Crystal  Method  Remark  Result
single Ta atom adsorbed on Au(111)  transition-state theory on RPBE  the same calculation in r2SCAN+rVV10 missed its lab check on barriers; the adatom is metastable, as it's lower once it enters or rearranges the surface; the prefactor is assumed, and may be tenfold off; only a scale, as the barrier is under 3 kT  exchange rate per path with a surface atom at 25 °C 2.2e+12 s⁻¹; exchange rate per path with a surface atom at 100 °C 3.4e+12 s⁻¹; exchange rate per path with a surface atom at 250 °C 6e+12 s⁻¹; exchange rate per path with a surface atom at 400 °C 8.8e+12 s⁻¹
single Ti atom adsorbed on Al(110)  transition-state theory on RPBE with r2SCAN+rVV10's prefactor  the same calculation in r2SCAN+rVV10 missed its lab check on barriers; the adatom is metastable, as it's lower once it enters or rearranges the surface; the prefactor is assumed, and may be tenfold off  exchange rate per path with a surface atom at 25 °C 5.1e+10 s⁻¹; exchange rate per path with a surface atom at 100 °C 1.4e+11 s⁻¹
single Hf atom adsorbed on Fe(100)  transition-state theory on RPBE  the same calculation in r2SCAN+rVV10 missed its lab check on barriers; the prefactor is assumed, and may be tenfold off  exchange rate per path with a surface atom at 25 °C 1.3 s⁻¹; exchange rate per path with a surface atom at 100 °C 350 s⁻¹; exchange rate per path with a surface atom at 250 °C 210000 s⁻¹; exchange rate per path with a surface atom at 400 °C 7.1e+06 s⁻¹
isolated Cu atom adsorbed on Ru(0001) covered by two pseudomorphic Ni overlayers  transition-state theory on RPBE with PBEsol's prefactor  not checked against measurements; the adatom is metastable, as it's lower once it enters or rearranges the surface; it's partly embedded in the top layer; the added element's arrangement is assumed; the prefactor is assumed, and may be tenfold off  exchange rate per path with a surface atom at 25 °C 3.1e+08 s⁻¹; exchange rate per path with a surface atom at 100 °C 2.2e+09 s⁻¹; exchange rate per path with a surface atom at 250 °C 2e+10 s⁻¹; exchange rate per path with a surface atom at 400 °C 6.7e+10 s⁻¹
isolated Ir adatom on Ag(111) under 3% biaxial tensile strain  transition-state theory on RPBE with r2SCAN+rVV10's prefactor  not checked against measurements; the search for paths was incomplete; a saddle lies slightly off the traced path; functionals disagree on its spin; the prefactor is assumed, and may be tenfold off; only a scale, as the barrier is under 3 kT  exchange rate per path with a surface atom at 400 °C 1.2e+11 s⁻¹
a single Rh adatom on Mo(211)  transition-state theory on r2SCAN+rVV10  this method missed its lab check on barriers; the program warned about an electronic state; the slab's magnetism may be an artefact; the prefactor is assumed, and may be tenfold off  exchange rate per path with a surface atom at 25 °C 2.8e-14 s⁻¹; exchange rate per path with a surface atom at 100 °C 4.4e-09 s⁻¹; exchange rate per path with a surface atom at 250 °C 0.0037 s⁻¹; exchange rate per path with a surface atom at 400 °C 7.1 s⁻¹
single Ti atom adsorbed on Ir(110)  transition-state theory on RPBE with PBEsol's prefactor  the same calculation in r2SCAN+rVV10 missed its lab check on barriers; the prefactor is assumed, and may be tenfold off  exchange rate per path with a surface atom at 25 °C 0.22 s⁻¹; exchange rate per path with a surface atom at 100 °C 89 s⁻¹; exchange rate per path with a surface atom at 250 °C 84000 s⁻¹; exchange rate per path with a surface atom at 400 °C 3.8e+06 s⁻¹
a single Ru adatom on two layers of pseudomorphic Ti on Ta(110)  transition-state theory on RPBE with PBEsol's prefactor  not checked against measurements; the added element's arrangement is assumed; the prefactor is assumed, and may be tenfold off  exchange rate per path with a surface atom at 25 °C 1.5e-07 s⁻¹; exchange rate per path with a surface atom at 100 °C 0.0012 s⁻¹; exchange rate per path with a surface atom at 250 °C 32 s⁻¹; exchange rate per path with a surface atom at 400 °C 9200 s⁻¹
single Co adatom on the Cu(100) surface alloy with 25 at.% Bi in the outermost layer  transition-state theory on PBEsol with r2SCAN+rVV10's prefactor  not checked against measurements; the adatom is metastable, as it's lower once it enters or rearranges the surface; the added element's arrangement is assumed; the prefactor is assumed, and may be tenfold off  exchange rate per path with a surface atom at 25 °C 3.3e+10 s⁻¹; exchange rate per path with a surface atom at 100 °C 8.3e+10 s⁻¹
isolated Ru atom adsorbed on Rh(111) covered by two pseudomorphic Co overlayers  transition-state theory on RPBE with PBEsol's prefactor  not checked against measurements; it's partly embedded in the top layer; functionals disagree on its spin; the added element's arrangement is assumed; the prefactor is assumed, and may be tenfold off  exchange rate per path with a surface atom at 25 °C 11000 s⁻¹; exchange rate per path with a surface atom at 100 °C 560000 s⁻¹; exchange rate per path with a surface atom at 250 °C 5.1e+07 s⁻¹; exchange rate per path with a surface atom at 400 °C 6.2e+08 s⁻¹
single Si atom adsorbed on W(211)  transition-state theory on RPBE with PBEsol's prefactor  the same calculation in r2SCAN+rVV10 missed its lab check on barriers; the prefactor is assumed, and may be tenfold off  exchange rate per path with a surface atom at 25 °C 2.8e-25 s⁻¹; exchange rate per path with a surface atom at 100 °C 8.6e-18 s⁻¹; exchange rate per path with a surface atom at 250 °C 2.9e-09 s⁻¹; exchange rate per path with a surface atom at 400 °C 0.00016 s⁻¹
isolated Al adatom on Pt(111) under 3% biaxial tensile strain  transition-state theory on PBEsol  not checked against measurements; the prefactor is assumed, and may be tenfold off  exchange rate per path with a surface atom at 25 °C 6.0 s⁻¹; exchange rate per path with a surface atom at 100 °C 1500 s⁻¹; exchange rate per path with a surface atom at 250 °C 840000 s⁻¹; exchange rate per path with a surface atom at 400 °C 2.8e+07 s⁻¹